Si3N4/Al0.25Ga0.75N structure with polar interfaces, N vacancy (charge +3; 1.8 Å into the amorphous Si3N4 from the interface at the N face (000-1) of Al0.25Ga0.75N; nearest its centre are Si at 2.1 Å, N at 2.7 Å and N at 2.7 Å) in a stack; PBEsol on HSE06 geometries (remark: atoms' shifts narrowly missed their lab check; one small model of the interface); initial-state N 1s binding-energy shift caused by the defect (one atom 3.3 Å from the defect's centre) 0.90 eV; initial-state Si 2p binding-energy shift caused by the defect (one atom 3.3 Å from the defect's centre) 1.28 eV; initial-state Si 2p binding-energy shift caused by the defect (one atom 3.4 Å from the defect's centre) 0.88 eV